Computed values

According to DFT (PBEsol), the (0 1 0) monoclinic LaPdAuSn2 surface [P21/m] (film thickness 9.2 Å) has a surface energy of 1.0 J/m².
According to MACE-MPA-0+D3(BJ) (machine-learned potential), the (0 1 0) monoclinic In3Ga2AsSb4 surface [Cm] (film thickness 4.4 Å) has a surface energy of 0.5 J/m².
At the PET-MAD-S 1.6 (machine-learned potential) level, a v_{Hg}^{0} center in tetragonal HgAl2Po4 [I-4] (relative to the pure elements, supercell of 35 atoms) shows a defect formation energy of 0.9 eV.
According to hybrid DFT (HSE06), hexagonal Y3Rh2NiIn3 [P-62m] has a density of states within about 0.2 eV of the Fermi level of 0.469 states/eV per atom.
According to hybrid DFT (HSE06), triclinic Cu2InAlS3Se [P1] has a volume of 21 Å³ per atom.
According to hybrid DFT (HSE06), the (10-10) hexagonal CoIn6Bi2 surface [P-62m] (film thickness 6.9 Å) has a work function of 4.3 eV.
At the hybrid DFT (HSE06) level, the (11-20) surface of KGdS2 [R-3m] (6.1 Å film) shows a net moment of 1.8 μB per atom.
At the MACE-MPA-0 (machine-learned potential) level, a Cu_{Mg}^{0} center in monoclinic MgAu3Cu [C2/c] (relative to the pure elements, supercell of 30 atoms) shows a defect formation energy of 1.3 eV.
At the DFT (PBEsol) level, YScSe2 [Cm] shows a density of states within about 0.4 eV of the Fermi level of 0.451 states/eV per atom, a shear modulus (Hill average) of 50.72 GPa, a Young's modulus (Hill average) of 127.5 GPa, a Poisson's ratio (Hill average) of 0.257, a longitudinal speed of sound in a polycrystal of 5.244 km/s and a transverse speed of sound in a polycrystal of 2.998 km/s.
At the DFT (PBEsol) level, a Cu_{Au} center in monoclinic Ba2AuS3 [C2/m] (sublattice concentration 1/5) shows a density of states within about 0.4 eV of the Fermi level of 0.100 states/eV per atom.
At the DFT (PBEsol) level, the (100) surface of Cd5S3Te2 [Imm2] (4.3 Å film) shows an ionization potential of 5.7 eV.
According to MACE-MPA-0 (machine-learned potential), a Mg_{Al} center in B2 IrAl [Pm-3m] (sublattice concentration 1/16) has a substitution energy of 0.6 eV.